- BeSiO3 (Aem2): DFT (r2SCAN) net magnetic moment 0.00 μB/atom